Compound & Symmetry & Functional & Result \\
\hline
Ho3AlC & Pm-3m & DFT (r2SCAN) & enthalpy of formation -0.6 eV atom⁻¹ \\
Ba2BiSbO6 & C2/m, No. 12 & DFT (r2SCAN) & magnitude of CQ(Bi) 7.32 MHz; highest Bi NQR frequency 1.20 MHz; Vzz(Sb) -0.27 ×10²¹ V/m²; η of the EFG at Sb 0.55; magnitude of CQ(Sb) 3.58 MHz; highest Sb NQR frequency 1.02 MHz \\
Am2GeMoO8 & I-4 & DFT (r2SCAN) & me* 2.40 m0 \\
Cs3Rb2KI6 & C2/m, No. 12 & r2SCAN with spin–orbit coupling & magnitude of the valence-band spin splitting 0.00 meV; linear-in-k valence-band spin-splitting parameter 0.00 eV Å; conduction-band spin splitting Δc 0.00 meV; SOC-induced spin-splitting parameter α (conduction band) 0.00 eV Å \\
In2PaI4Cl2 & C2/m, No. 12 & hybrid DFT (HSE06) & computed band-gap energy 2.9 eV \\
Pd8Au2Te & C2/m & DFT (r2SCAN) & mean Bader charge on palladium atoms -0.02 e; mean Bader charge on gold atoms -0.14 e; mean Bader charge on tellurium atoms 0.45 e \\
Fe2CoPdN & P4/mmm, No. 123 & hybrid DFT (HSE06) & computed band-gap energy 0.0 eV \\
Tl-2212 (Tl-2212) & - & r2SCAN+U & Vzz(Ca) -0.82 ×10²¹ V/m²; η of the EFG at Ca 0.00; magnitude of CQ(Ca) 0.812 MHz; highest Ca NQR frequency 0.174 MHz; Vzz(Cu) -5.49 ×10²¹ V/m²; η of the EFG at Cu 0.00 \\